Calculated properties

Q: What does transition-state theory on r2SCAN+rVV10 (no better than guessing on published processes) give for the initial uptake of Mo(CO)6 after the inhibitor (dimethylamino)trimethylsilane (100 Pa; a layer with a one-molecule gap in each cell wherever it stays) on clean Mo(110) vs. amorphous SiO2 with 4.1 OH/nm² (precursor at 10 Pa) (remark: this method missed its lab check on sticking probabilities; first steps on ideal surfaces, not a film's selectivity; one patch of a glass that a learned potential made; the slab has a lower form; this approach missed its lab check on selectivity; uptake on Mo(110) may be too high; uptake on SiO2 is rough)?
A: The decadic logarithm of the uptake rate ratio r(Mo(110))/r(SiO2) at 150 °C is 14.3 and the decadic logarithm of the uptake rate ratio r(Mo(110))/r(SiO2) at 250 °C is 12.3.